Computed values

(101)-oriented alpha-cristobalite SiO2 with 4.9 Q3 Si-OH surface sites per nm², band of the O-H stretch of weakly hydrogen-bonded OH bonded to Si (the lower in wavenumber of 2 such; 4 modes per cell), slab model with a cell area of 1.6 nm²; DFT-PBEsol (remark: not checked against measurements; rough, from few k-points); sum of the two in-plane components of the infrared intensity per cell: 2100 km/mol
Si(001)-(2×1):H surface (termination intact outside the sites involved), band of the symmetric Si-H stretch of SiH3 bonded to Si (one mode per cell) at the reacting site after the step SiH3Cl(g) → SiH3* + Cl* (at the two atoms of one dimer (bare Si and bare Si)), slab model with a cell area of 2.4 nm²; r2SCAN+rVV10 (remark: not checked against measurements; the product may have lower forms); IR intensity per cell with the field normal to the surface: 16 km/mol
β-Si3N4(0001) with 6.0 NH2 and 6.0 NH per nm², band of the N-H stretch of hydrogen-bonded NH bonded to two Si (one mode per cell) at the reacting site after the step N-H* + SiPh(OMe)3 → N-SiPh(OMe)2* + MeOH, 1.5 nm² cell; rev-vdW-DF2 (remark: not checked against measurements; the product may have lower forms); IR intensity per cell with the field normal to the surface: 69 km/mol
InGaZnO4 (amorphous, surface OH: 6.9 nm⁻²), band of the bend of OH bonded to Ga (the lower in wavenumber of 2 such; one mode per cell) at the reacting site before the step O-HfCl3* + H2O → O-HfCl2(OH)* + HCl (earlier: HfCl4 binds at O-H and loses Cl as HCl), slab model with a cell area of 1.2 nm²; r2SCAN+rVV10 (remark: not checked against measurements; one small patch, and a learned potential made the glass; other bonds also changed, which the equation doesn't show); IR intensity per cell with the field normal to the surface: 15 km/mol
bare α-Al2O3(0001), band of the rock of CH3 bonded to Si (the lower in wavenumber of 2 such; one mode per cell) at the reacting site after the step SiMe2(NMe2)2 → SiMe2(NMe2)* + NMe2*, 1.4 nm² cell; DFT-PBEsol (remark: not checked against measurements; other bonds also changed, which the equation doesn't show; the product may have lower forms); IR intensity per cell with the field normal to the surface: 0.4 km/mol